Simulation summary

| formula | space group | system | method | result |
|---|---|---|---|---|
| orthorhombic LuFeSi | Cmcm | - | PET-OMat-S (machine-learned potential) | E_f -0.57 eV atom⁻¹ |
| tetragonal Pd5Cu3 | I4mm | using the Ag5Cu3 cell parameters | r²SCAN | second-order elastic constant C33 116.7 GPa; second-order elastic constant C44 55.72 GPa; Poisson's ratio (Hill) 0.344; longitudinal sound velocity v_l (polycrystalline) 3.798 km/s |
| tetragonal YTiTa2O8 | I-4 | - | PBEsol | atomic volume 11.1 Å³/atom |
| tetragonal CuInSb | I4mm | using the AgInSb cell parameters | rev-vdW-DF2 | calculated band gap 0.00 eV |